DFT results

Q: What does DFT (PBEsol) give for the (010) surface of monoclinic CdSbS2Br (C2/m) (film thickness 3.9 Å)?
A: The mean distance to the nearest neighbour is 2.514 Å, the distance between the film's outermost nuclei is 2.974 Å and the shortest distance between two atoms is 2.444 Å.

Task: estimate the DFT (PBEsol) result for a 2D form of Hf2ZrSe2S4.
Answer: mean distance to the nearest neighbour 2.553 Å, height between the outermost atoms 3.279 Å, lattice constant a 3.644 Å, lattice constant b 18.90 Å, mean distance from Se to its 3 nearest neighbours 2.668 Å and mean distance from S to its 3 nearest neighbours 2.532 Å

Task: estimate the DFT (PBE) result for the (001) surface of cubic ScN (film thickness 6.8 Å).
Answer: mean distance to the nearest neighbour 2.199 Å, distance between the film's outermost nuclei 4.415 Å and shortest distance between two atoms 2.190 Å

Task: estimate the DFT (PBE) result for the (11-20) surface of rhombohedral FePd (R-3m) (film thickness 9.5 Å).
Answer: mean distance to the nearest neighbour 2.573 Å, distance between the film's outermost nuclei 8.144 Å and shortest distance between two atoms 2.436 Å

Q: What does rev-vdW-DF2 give for a sheet of GeBiSbTe4 (R3m) (2 layers)?
A: The mean distance to the nearest neighbour is 3.005 Å, the height between the outermost atoms is 25.18 Å and the mean spacing of the layers is 14.00 Å.

Task: estimate the DFT (PBEsol) result for the (010) surface of Ga3AlP2As2 (Cm) (9.8 Å film).
Answer: mean distance to the nearest neighbour 2.367 Å, distance between the film's outermost nuclei 8.507 Å and shortest distance between two atoms 2.320 Å

Q: What does DFT (PBE) give for the (110) surface of tetragonal TaRuNiAl (P4mm) (film thickness 4.3 Å)?
A: The mean distance to the nearest neighbour is 2.503 Å, the distance between the film's outermost nuclei is 2.392 Å and the shortest distance between two atoms is 2.486 Å.

Task: estimate the DFT (PBEsol) result for the (11-20) surface of trigonal ordered In0.75Al0.25P (P3m1) (film thickness 4.1 Å).
Answer: mean distance to the nearest neighbour 2.415 Å, distance between the film's outermost nuclei 2.595 Å and shortest distance between two atoms 2.305 Å

Task: estimate the DFT (PBEsol) result for the (100) surface of monoclinic Ru3RhCo2Al6 (P2/m) (film thickness 6.2 Å).
Answer: mean distance to the nearest neighbour 2.492 Å, distance between the film's outermost nuclei 4.268 Å and shortest distance between two atoms 2.448 Å

Task: estimate the r2SCAN meta-GGA result for the (001) surface of orthorhombic Th2CeO6 (Immm) (film thickness 11.7 Å).
Answer: mean distance to the nearest neighbour 2.306 Å, distance between the film's outermost nuclei 9.639 Å and shortest distance between two atoms 2.250 Å

Q: What does DFT (PBE) give for the (100) surface of GaAlN2 (Pmn21) (4.8 Å film)?
A: The mean distance to the nearest neighbour is 1.850 Å, the distance between the film's outermost nuclei is 3.264 Å and the shortest distance between two atoms is 1.802 Å.

Q: What does DFT (PBEsol) give for the (010) surface of monoclinic W6C5 (C2/m) (film thickness 13.7 Å)?
A: The mean distance to the nearest neighbour is 2.122 Å, the distance between the film's outermost nuclei is 12.25 Å and the shortest distance between two atoms is 2.029 Å.

Task: estimate the DFT (PBE) result for the (010) surface of monoclinic Si2CGe (Cm) (film thickness 8.6 Å).
Answer: mean distance to the nearest neighbour 2.005 Å, distance between the film's outermost nuclei 8.324 Å and shortest distance between two atoms 1.793 Å

Task: estimate the DFT (PBEsol) result for a 2D form of Bi4Sb2Te4S5.
Answer: mean distance to the nearest neighbour 2.774 Å, height between the outermost atoms 7.694 Å, lattice constant a 4.107 Å, lattice constant b 21.35 Å, mean distance from Te to its 3 nearest neighbours 3.049 Å and mean distance from S to its 3 nearest neighbours 2.775 Å

Q: What does DFT (PBEsol) give for the (010) surface of monoclinic CuAl3 (C2/m) (film thickness 9.8 Å)?
A: The mean distance to the nearest neighbour is 2.594 Å, the distance between the film's outermost nuclei is 8.317 Å and the shortest distance between two atoms is 2.479 Å.

Task: estimate the rev-vdW-DF2 result for a 2D form of orthorhombic InBr (Cmcm) (number of layers: 2).
Answer: mean distance to the nearest neighbour 3.027 Å, height between the outermost atoms 9.721 Å and mean spacing of the layers 6.173 Å

Q: What does r2SCAN meta-GGA give for the (010) surface of monoclinic In3Al2P2As3 (Cm) (film thickness 8.3 Å)?
A: The mean distance to the nearest neighbour is 2.433 Å, the distance between the film's outermost nuclei is 6.954 Å and the shortest distance between two atoms is 2.317 Å.

Task: estimate the DFT (PBE) result for the (010) surface of orthorhombic ordered Hf0.8Zr0.2N (Immm) (film thickness 6.8 Å).
Answer: mean distance to the nearest neighbour 2.208 Å, distance between the film's outermost nuclei 4.815 Å and shortest distance between two atoms 2.137 Å

Task: estimate the DFT (PBEsol) result for the (11-20) surface of trigonal FeCoNi (P3m1) (film thickness 3.7 Å).
Answer: mean distance to the nearest neighbour 2.328 Å, distance between the film's outermost nuclei 2.372 Å and shortest distance between two atoms 2.204 Å

Q: What does DFT (PBE) give for the (11-20) surface of GaAl2P3 (P3m1) (3.9 Å film)?
A: The mean distance to the nearest neighbour is 2.301 Å, the distance between the film's outermost nuclei is 2.326 Å and the shortest distance between two atoms is 2.299 Å.

Task: estimate the DFT (PBEsol) result for the (001) surface of monoclinic Ba2ZnO3 (C2/c) (film thickness 12.4 Å).
Answer: mean distance to the nearest neighbour 2.157 Å, distance between the film's outermost nuclei 11.23 Å and shortest distance between two atoms 1.918 Å

Q: What does DFT (PBE) give for the (001) surface of monoclinic Ni3Al4 (C2/m) (film thickness 9.1 Å)?
A: The mean distance to the nearest neighbour is 2.401 Å, the distance between the film's outermost nuclei is 7.504 Å and the shortest distance between two atoms is 2.361 Å.

Q: What does DFT (PBEsol) give for the (11-20) surface of 2H-GaSb (film thickness 4.3 Å)?
A: The mean distance to the nearest neighbour is 2.599 Å, the distance between the film's outermost nuclei is 2.717 Å and the shortest distance between two atoms is 2.599 Å.

Task: estimate the DFT (PBEsol) result for the (101) surface of tetragonal NiS (P42/mmc) (film thickness 14.2 Å).
Answer: mean distance to the nearest neighbour 2.120 Å, distance between the film's outermost nuclei 12.35 Å and shortest distance between two atoms 2.031 Å

Task: estimate the DFT (PBE) result for the (010) surface of orthorhombic ordered Hf0.5Ti0.5N (Pmmn) (film thickness 8.8 Å).
Answer: mean distance to the nearest neighbour 2.121 Å, distance between the film's outermost nuclei 6.708 Å and shortest distance between two atoms 2.036 Å

Q: What does DFT (PBEsol) give for the (111) surface of Ni (film thickness 6.0 Å)?
A: The mean distance to the nearest neighbour is 2.424 Å, the distance between the film's outermost nuclei is 3.940 Å and the shortest distance between two atoms is 2.424 Å.

Q: What does DFT (PBEsol) give for the (11-20) surface of trigonal In2GaAs3 (P3m1) (film thickness 8.4 Å)?
A: The mean distance to the nearest neighbour is 2.528 Å, the distance between the film's outermost nuclei is 7.080 Å and the shortest distance between two atoms is 2.430 Å.

Task: estimate the DFT (PBE) result for the (11-20) surface of rhombohedral TiAlO3 (R-3) (film thickness 9.9 Å).
Answer: mean distance to the nearest neighbour 1.872 Å, distance between the film's outermost nuclei 9.143 Å and shortest distance between two atoms 1.791 Å

Q: What does DFT (PBE) give for the (110) surface of tetragonal HfPdBi (I4mm) (film thickness 9.6 Å)?
A: The mean distance to the nearest neighbour is 2.808 Å, the distance between the film's outermost nuclei is 7.563 Å and the shortest distance between two atoms is 2.606 Å.

Task: estimate the r2SCAN meta-GGA result for the (110) surface of tetragonal ordered Hf0.5Zr0.5C (P4/mmm) (film thickness 7.0 Å).
Answer: mean distance to the nearest neighbour 2.274 Å, distance between the film's outermost nuclei 4.619 Å and shortest distance between two atoms 2.229 Å

Task: estimate the DFT (PBE) result for the (11-20) surface of CuPt-ordered In2PAs (R3m) (4.3 Å film).
Answer: mean distance to the nearest neighbour 2.546 Å, distance between the film's outermost nuclei 2.832 Å and shortest distance between two atoms 2.511 Å

Task: estimate the DFT (PBEsol) result for the (100) surface of monoclinic FePdAs2Se2 (P21) (film thickness 17.5 Å) (remark: doubtful).
Answer: mean distance to the nearest neighbour 2.333 Å, distance between the film's outermost nuclei 15.95 Å and shortest distance between two atoms 2.240 Å